Calculations on ScMg2Ga (P4/mmm) with r²SCAN yield an elastic constant C11 of 83.1 GPa, an elastic constant C12 of 71.1 GPa, an elastic constant C13 of 30.1 GPa, an elastic constant C33 of 109 GPa, an elastic constant C44 of 56.0 GPa and an elastic constant C66 of 64.1 GPa.